DFT results

## Co9ZnGa2 in P4/mmm, under biaxial strain of -1.5% in the (001) plane
TM results
remark: doubtful: the cells may be in different spin or electronic states, so their differences needn't come from the stated change
DOS within ~0.4 eV of EF: 1.211 states/eV per atom
spin polarization near EF: -80.00 %

## Hf4NbS8Te2 in P3m1, -1% axial strain in the [11-20] direction
SOGGA results
DOS within ~0.4 eV of EF: 0.294 states/eV per atom

## Nb2MoO6 in P-31m, P-31m ordering, 67% unlike pairs
r2SCAN results
DOS within ~0.4 eV of EF: 0.696 states/eV per atom

## Pt7Ni in Fm-3m, spin-polarized, FM
PBEsol results
DOS within ~0.4 eV of EF: 1.450 states/eV per atom
spin polarization near EF: -21.58 %
maximum local spin moment: 0.904 Bohr magnetons

## W3GaC2 in P6_3/mmc, pressurized to 4 GPa
HSE06 results
DOS within ~0.4 eV of EF: 0.467 states/eV per atom

## Zr4Ti4CdAg3 in I4mm
HSE06 results
DOS within ~0.4 eV of EF: 0.503 states/eV per atom

## AlB2-type MnB2, +2.25% [1-100]/[0001] shear strain
PBEsol results
DOS within ~0.4 eV of EF: 0.272 states/eV per atom
total energy per atom referenced to zero strain: 1.801 meV atom⁻¹
shear component of the stress tensor: 3.460 GPa

## NbPtAg3Pd in C2/m
LDA results
DOS within ~0.4 eV of EF: 0.688 states/eV per atom

## CoAg7 in I4/mmm
HISS results
DOS within ~0.4 eV of EF: 0.239 states/eV per atom
maximum local spin moment: 2.037 Bohr magnetons

## Ti2TaMoGeSi in Pm, +3.6% shear strain between [001] and [010]
MS0 results
DOS within ~0.4 eV of EF: 0.643 states/eV per atom

## ReWTe4 in P-3m1
rev-vdW-DF2 results
DOS within ~0.4 eV of EF: 0.497 states/eV per atom
spin polarization near EF: 13.38 %
maximum local spin moment: 0.609 Bohr magnetons

## Hf3Zr6Ti3Fe2Se4 in P31m, pressurized to 6 GPa
rVV10 results
DOS within ~0.4 eV of EF: 0.797 states/eV per atom

## SiTe2 in Pa-3, -0.8% axial strain in the [111] direction
r2SCAN results
DOS within ~0.4 eV of EF: 0.551 states/eV per atom
total energy per atom referenced to zero strain: 0.359 meV atom⁻¹
σ_uniaxial (tensile > 0): -0.552 GPa

## W4PtS10 in C2/m
mTASK results
DOS within ~0.4 eV of EF: 0.225 states/eV per atom

## NbW2Mo8 in C2/m, under biaxial strain of -1.6% in the (010) plane
r2SCAN results
DOS within ~0.4 eV of EF: 0.503 states/eV per atom
total energy per atom referenced to zero strain: 14.46 meV atom⁻¹
direction-averaged in-plane stress σip (positive for tension): -9.290 GPa

## TaNbRu3 in Cmmm
BEEF-vdW results
DOS within ~0.4 eV of EF: 0.725 states/eV per atom